1. rhombohedral Ga4AlP2As3 [R3m, #160], (0001) in-plane biaxial strain of -1.5%: r2SCAN meta-GGA energy relative to the unstrained cell 5.861 meV/atom, mean in-plane stress, positive in tension -2.947 GPa
2. tetragonal KNaCdSe2 [I-4m2, #119]: r²SCAN+D3(BJ) (remark: without LO-TO splitting) highest zone-center phonon 254 cm⁻¹